{"formula": "La2Zn4SnGe3", "sg": "C222, no. 21", "case": "Al at the Ge position (AlGe) (4-fold site), 1/9 substitution", "xc": "optB88-vdW", "remark": "doubtful: it includes the strain energy of another functional's geometry", "substitutional energy [eV]": -0.4}